{"compound": "ZrTiSi4", "space_group": "P21/m", "system": "Ta substituting for Zr, 1 in 4", "method": "PBEsol", "density of states N(E) averaged over approximately E_F ± 0.4 eV [states/eV per atom]": 0.319}
{"compound": "rhombohedral NbSi3C4", "space_group": "R3m", "system": "neutral V_Si (site 1 of 3), 32-atom cell", "method": "rev-vdW-DF2", "remark": "doubtful: the average over energy may be far from the value at the Fermi level itself, and can even change the other way", "density of states N(E) averaged over approximately E_F ± 0.4 eV [states/eV per atom]": 0.331}
{"compound": "SnSi3Ge4", "space_group": "R3m", "system": "neutral Sn vacancy, 32-atom cell", "method": "revTPSS", "remark": "doubtful", "density of states N(E) averaged over approximately E_F ± 0.4 eV [states/eV per atom]": 0.203}
{"compound": "monoclinic ordered Sn0.25Si0.25Ge0.5", "space_group": "Pm", "system": "neutral V_Sn (site 1 of 3), 24-atom cell", "method": "PW91", "density of states N(E) averaged over approximately E_F ± 0.4 eV [states/eV per atom]": 0.232}
{"compound": "rhombohedral ZnGe2SiTe2", "space_group": "R3m", "system": "neutral Te_Zn, 24-atom cell", "method": "PBE+D3(BJ)", "density of states N(E) averaged over approximately E_F ± 0.4 eV [states/eV per atom]": 0.234}
{"compound": "B2 ruthenium monoaluminide", "space_group": "Pm-3m", "system": "Si_Al, 1 in 16", "method": "LDA", "density of states N(E) averaged over approximately E_F ± 0.4 eV [states/eV per atom]": 0.676}
{"compound": "cubic LiCa3", "space_group": "Pm-3m", "method": "PBE", "density of states N(E) averaged over approximately E_F ± 0.4 eV [states/eV per atom]": 0.986, "direction-averaged ω_p [eV]": 3.607, "ρ_0λ averaged over transport directions [10⁻¹⁶ Ω m²]": 15.50}
{"compound": "orthorhombic VWCo2Si2", "space_group": "Pmc2_1", "system": "Ni_Co (12-fold site), 25% Ni", "method": "PBE", "density of states N(E) averaged over approximately E_F ± 0.4 eV [states/eV per atom]": 0.754}
{"compound": "Pd2AuInSn", "space_group": "P3m1", "system": "Cd substituting for Pd (next to 3 Au, 2 In, 3 Pd and 3 Sn), 1 in 12", "method": "PBEsol", "density of states N(E) averaged over approximately E_F ± 0.4 eV [states/eV per atom]": 0.369}
{"compound": "body-centered cubic elemental sodium", "method": "PBE", "density of states N(E) averaged over approximately E_F ± 0.4 eV [states/eV per atom]": 0.438, "shear modulus (VRH average) [GPa]": 4.40, "isotropic Young's modulus in the Voigt–Reuss–Hill (VRH) scheme [GPa]": 11.44, "c11 [GPa]": 12.52, "c12 [GPa]": 8.15, "c44 [GPa]": 7.00, "lab value": "shear modulus 2.53 GPa (bcc, 298 K), Young's modulus 6.8 GPa (bcc), C11 7 GPa (single crystal, 300 K), C12 6.2 GPa (bcc, 298 K), C44 4.3 GPa (single crystal, 298 K)"}
{"compound": "trigonal SnPt2Se6", "space_group": "P-3m1", "system": "Cl_Se (site 1 of 3), 1 in 24", "method": "r²SCAN+D3(BJ)", "density of states N(E) averaged over approximately E_F ± 0.4 eV [states/eV per atom]": 0.164}
{"compound": "orthorhombic ordered WGe0.25Si1.75", "space_group": "Amm2", "system": "neutral V_Si (site 1 of 5), 24-atom cell", "method": "r2SCAN", "density of states N(E) averaged over approximately E_F ± 0.4 eV [states/eV per atom]": 0.319}